Computed values

reactant complex of the gas-phase insertion Ni(tmeda)Cl2 + SiF2 → Ni(SiClF2)(tmeda)Cl, triplet; tmeda: tetramethylethylenediamine by ωB97X-D3(BJ) => entropy at 298 K and 1 bar relative to the separated reactants -184.0 J/(mol K), N-Si distance (additional bond between the two reactants) 1.96 Å, N-Si Mayer bond order (additional bond between the two reactants) 0.67, total Hirshfeld charge on the first reactant's atoms 0.04 e, net spin population on the first reactant's atoms 1.87
reactant complex (RC) for the ligand-exchange reaction RuF5 + SiH(CH3)3 → RuHF4 + SiF(CH3)3 in the gas phase, quartet by ωB97X-D3(BJ) => entropy at 298 K and 1 bar relative to the separated reactants -156.3 J/(mol K), Ru-Si distance (additional bond between the two reactants) 3.10 Å, Ru-Si Mayer bond order (additional bond between the two reactants) 0.21, total Hirshfeld charge on the first reactant's atoms -0.28 e, net spin population on the first reactant's atoms 3.01
the reactant complex of the gas-phase reaction Mo(cyclo[CH2CHCHCHCHCHCH])(CO)2 + Si(CH3)(OSiH3)3 → Mo(cyclo[CH2CHCHCHCHCHCH])(Si(OSiH3)3)(CH3)(CO)2, singlet; second reactant: a molecular model of a methyl; surface modeled: a low-k organosilicate by ωB97X-D3(BJ) => entropy at 298 K and 1 bar relative to the separated reactants -211.0 J/(mol K), Mo-Si distance (additional bond between the two reactants) 2.49 Å, Mo-Si Mayer bond order (additional bond between the two reactants) 0.73, Mo-H distance (additional bond between the two reactants) 1.73 Å, Mo-H Mayer bond order (additional bond between the two reactants) 0.54, C-Si distance (additional bond between the two reactants) 2.67 Å
the reactant complex of the gas-phase ligand exchange TaH3Cp2 + AlCl3 → TaH2Cp2Cl + AlHCl2, singlet by ωB97X-D3(BJ) => entropy at 298 K and 1 bar relative to the separated reactants -172.3 J/(mol K), Ta-Al distance (additional bond between the two reactants) 3.27 Å, Ta-Al Mayer bond order (additional bond between the two reactants) 0.26, total Hirshfeld charge on the first reactant's atoms 0.36 e
product complex (PC) for the ligand exchange ScBr3(g) + TiCl4(g) → ScBr2Cl(g) + TiBrCl3(g), singlet by ωB97X-D3(BJ) => entropy at 298 K and 1 bar relative to the separated reactants -155.1 J/(mol K), Sc-Cl distance (additional bond between the two reactants) 2.43 Å, Sc-Cl Mayer bond order (additional bond between the two reactants) 0.58, total Hirshfeld charge on the first reactant's atoms 0.00 e
entrance-channel complex of the gas-phase RhF6 + HCl → RhClF5 + HF protolysis, quartet by ωB97X-D3(BJ) => entropy at 298 K and 1 bar relative to the separated reactants -97.5 J/(mol K), F-Cl distance (additional bond between the two reactants) 2.15 Å, F-Cl Mayer bond order (additional bond between the two reactants) 0.45, total Hirshfeld charge on the first reactant's atoms -0.43 e, net spin population on the first reactant's atoms 2.47
an intermediate of the gas-phase ligand exchange RhCl(PF3)2 + SiH(CH3)3 → RhH(PF3)2 + SiCl(CH3)3, singlet, whose only reacting bonds are the old Rh-Cl and the new Rh-H by ωB97X-D3(BJ) => entropy at 298 K and 1 bar relative to the separated reactants -180.9 J/(mol K), Rh-Si distance (additional bond between the two reactants) 2.34 Å, Rh-Si Mayer bond order (additional bond between the two reactants) 0.86, total Hirshfeld charge on the first reactant's atoms -0.01 e
pre-reactive complex of the abstraction WOF4 + GeH3 → WOF3 + GeH3F in the gas phase, doublet by ωB97X-D3(BJ) => entropy at 298 K and 1 bar relative to the separated reactants -132.0 J/(mol K), W-Ge distance (additional bond between the two reactants) 3.15 Å, W-Ge Mayer bond order (additional bond between the two reactants) 0.24, total Hirshfeld charge on the first reactant's atoms -0.15 e, net spin population on the first reactant's atoms 0.25
the product complex of the gas-phase abstraction MoCl4 + SiCl3 → MoCl3 + SiCl4, quartet by ωB97X-D3(BJ) => entropy at 298 K and 1 bar relative to the separated reactants -144.7 J/(mol K), total Hirshfeld charge on the first reactant's atoms -0.15 e, net spin population on the first reactant's atoms 2.98
an intermediate of the gas-phase insertion RhCl3 + SiHCl → Rh(SiHCl2)Cl2, singlet, with both the old and the new bonds by ωB97X-D3(BJ) (remark: a ground state's spin is unsure) => entropy at 298 K and 1 bar relative to the separated reactants -170.0 J/(mol K)
the reactant complex of the gas-phase abstraction Al(CH3CH(CH3)O)(CH3)2 + F → Al(CH3CH(CH3)O)(CH2)(CH3) + HF, doublet by ωB97X-D3(BJ) => entropy at 298 K and 1 bar relative to the separated reactants -125.0 J/(mol K), Al-F distance (additional bond between the two reactants) 1.67 Å, Al-F Mayer bond order (additional bond between the two reactants) 1.03, total Hirshfeld charge on the first reactant's atoms 0.32 e, net spin population on the first reactant's atoms 0.98
product complex (PC) for the ligand exchange W(CH3)Cl4(g) + Al(CH3)3(g) → W(CH3)2Cl3(g) + Al(CH3)2Cl(g), doublet by ωB97X-D3(BJ) => entropy at 298 K and 1 bar relative to the separated reactants -197.8 J/(mol K), Cl-Al distance (additional bond between the two reactants) 2.30 Å, Cl-Al Mayer bond order (additional bond between the two reactants) 0.63, total Hirshfeld charge on the first reactant's atoms 0.01 e, net spin population on the first reactant's atoms 1.00